| formula | system | functional | remark | result |
|---|---|---|---|---|
| Mo(110), with half a layer of O in threefold hollows (2×1) | C atom (in C2H6N; bonded to 3 H and N; one of 2 alike) of reacted HfCp(NMe2)3 (split into C9H17HfN2 (on Mo and O) and C2H6N (on Mo)), coverage 0.89 per nm² | r2SCAN ΔSCF on r2SCAN+rVV10 geometries | not checked against measurements; other products may be lower | C 1s CLS (ref.: C bonded to 3 H and N in HfCp(NMe2)3 gas, WF of adsorbate-free surface added) -0.28 eV; initial-state part of the C 1s shift (relative to C bonded to 3 H and N in gaseous HfCp(NMe2)3, after adding the adsorbate-free surface's work function) 1.86 eV; final-state (screening) part of the C 1s shift (relative to C bonded to 3 H and N in gaseous HfCp(NMe2)3, after adding the adsorbate-free surface's work function) -2.14 eV |
| hydroxylated monoclinic ZrO2(-111), with 4.5 bridging OH per nm² | C atom (bonded to 2 C and N) of intact adsorbed aniline, coverage 0.75 per nm² | r2SCAN ΔSCF on r2SCAN+rVV10 geometries | not checked against measurements; a bond of the surface opens | C 1s BE shift from C bonded to N and 2 C in aniline vapor -0.75 eV; initial-state part of the C 1s shift (relative to C bonded to N and 2 C in gaseous aniline) 0.56 eV; final-state (screening) part of the C 1s shift (relative to C bonded to N and 2 C in gaseous aniline) -1.31 eV |
| bare (001) surface of monoclinic HfO₂ | C atom (bonded to 2 C and O) of intact adsorbed acetylacetone (enol), areal coverage of 0.95 per square nanometer | PBEsol ΔSCF on r2SCAN+rVV10 geometries | not checked against measurements; the surface is metastable, as it has a lower form; at best metastable, as a reacted form is lower; a bond of the surface opens | C 1s CLS (ref. C in gas-phase acacH, bonded to O and 2 C, heavy-neighbour distances 1.31, 1.38 and 1.49 Å) -1.00 eV |
| bare Ir(111) surface | C atom (in C2H6N; bonded to 3 H and N; one of 2 alike) of the adsorbed product of the step Hf(NMe2)4 → Hf(NMe2)3* + NMe2*, areal coverage of 0.98 per square nanometer | PBEsol ΔSCF on r2SCAN+rVV10 geometries | not checked against measurements; the product may have lower forms | C 1s CLS (reference: C bonded to 3 H and N in gaseous Hf(NMe2)4, adsorbate-free surface WF added) -0.25 eV |
| clean NiAl(110) slab | C atom (bonded to 3 H and N; one of 2 alike) of intact adsorbed SiH3(NMe2), areal coverage of 1.08 per square nanometer | RPBE ΔSCF on r2SCAN+rVV10 geometries | not checked against measurements | core-level C 1s binding-energy shift (relative to C bonded to 3 H and N in gaseous SiH3(NMe2), after adding the adsorbate-free surface's work function) -0.97 eV |
| SiO₂ on (11̄00) 4H-SiC | C atom (bonded to 3 Si at 1.78 to 1.81 Å; 1.9 Å from the defect's centre; 1.2 Å into the 4H-SiC from the interface) at interstitial H (charge -1; 0.6 Å into the amorphous SiO2 from the interface) in a stack | PBEsol ΔSCF on HSE06 geometries | atoms' shifts narrowly missed their lab check; one small model of the interface; the H stays a proton, with its electrons on the stack's own atoms | C 1s core-level shift relative to the same atom in the defect-free structure -3.32 eV; initial-state contribution to the C 1s core-level shift relative to the same atom without the defect -3.03 eV; final-state component of the C 1s CLS vs. the same atom in the defect-free cell -0.29 eV |
| a-SiO₂ with CH₃ bonded to surface Si at 4.1 groups/nm² | C atom (in a molecule with no bond to the surface; bonded to 2 H and 2 C; one of 2 alike) of intact adsorbed BuPO3H2, areal coverage of 0.69 per square nanometer | r2SCAN ΔSCF on r2SCAN+rVV10 geometries | not checked against measurements; one small patch, and a learned potential made the glass | core-level C 1s binding-energy shift (relative to C bonded to 2 H and 2 C in gaseous BuPO3H2, 1.52 and 1.52 Å from its heavy neighbours) -0.90 eV; initial-state part of the C 1s shift (relative to C bonded to 2 H and 2 C in gaseous BuPO3H2, 1.52 and 1.52 Å from its heavy neighbours) -0.27 eV; final-state (screening) part of the C 1s shift (relative to C bonded to 2 H and 2 C in gaseous BuPO3H2, 1.52 and 1.52 Å from its heavy neighbours) -0.63 eV |
| bare Ge(100) in the p(2×2) buckled-dimer reconstruction | C atom (bonded to 2 O and C) of intact adsorbed acetic acid, areal coverage of 0.78 per square nanometer | HSE06 ΔSCF on r2SCAN+rVV10 geometries | not checked against measurements; less sure, as electrons probably drifted into a level that the hole pulls down | C 1s binding energy shift relative to C bonded to 2 O and C in gas-phase AcOH -1.75 eV |